{"formula": "MgSc4AgZn2", "sg": "R-3m, #166", "xc": "MACE-MPA-0 (machine-learned potential)", "volume [Å³/atom]": 20}
{"formula": "Pt5NiGeSi2", "sg": "Amm2, #38", "xc": "PET-OMat-S (machine-learned potential)", "volume [Å³/atom]": 15}
{"formula": "powellite (calcium molybdenum oxide)", "case": "gallium dopant on a calcium site, substituted fraction x = 1/4", "xc": "DFT (PBEsol)", "net spin moment of the cell [μB]": 1}
{"formula": "PbClI", "sg": "P3m1", "case": "sheet, 1 layer", "xc": "HSE12", "theoretical band gap [eV]": 4.1}